Calculated properties

compound	symmetry	case	method	result	experimental value
RuTe2	Pa-3	-	DFT (r2SCAN)	net magnetic moment μ 0.00 μB/atom	-
Rh4Co5Zr	P4/m	double counting: fixed, bands: r2scan, kelvin: 600	r2SCAN+DMFT at 600 K with a fixed double counting	percentage of magnetic-ion-derived states at the poorer edge of the DMFT gap Eg, reported as 0 if Eg is zero or set by a wide band 0.00 %	-
Pd2NiO3	C2/m	-	r2SCAN+U	net magnetic moment μ 0.02 μB/atom	-
AlCdCuBaSe4	I-4	-	DD-r2SCANH with spin-orbit coupling	calculated electronic band gap 1.12 eV	-
TiMn2C2	R-3m	-	DFT (r2SCAN)	cell volume per atom 10.2 A^3/atom	-
W3Ru3Cd	P-3m1	-	DFT (r2SCAN)	D_calc 14.86 g/cm3; formation energy with respect to competing phases 190 meV per atom; cohesion energy 6.11 eV/atom; D(EF) 0.74 per eV per atom	-
ZrO2	P4/n	-	DFT (r2SCAN)	D_calc 6.23 g/cm3; formation energy with respect to competing phases 48 meV per atom; cohesion energy 7.48 eV/atom	ZrO2 (monoclinic, P21/c): density 5.7 g/cm³; ZrO2 (phase not stated): cohesive energy 7.7 eV per atom (heat of atomization, solid oxide)
Ti2BiO6	P-31m	-	r2SCAN+rVV10	formation energy per atom -2.63 eV/atom	-
TiZr3N5	P6_3/mmc	-	DFT (r2SCAN)	formation energy per atom -1.72 eV/atom	-
TiCu2O5	Cmcm	-	r2SCAN+U	cell volume per atom 10.9 A^3/atom	-
Cs2Te	P6_3/mmc	-	hybrid DFT (HSE06)	calculated electronic band gap 2.61 eV	Cs2Te (Pnma): band gap 3.3 eV
W4SrGe	Pmm2	-	DFT (r2SCAN)	formation energy per atom -0.17 eV/atom	-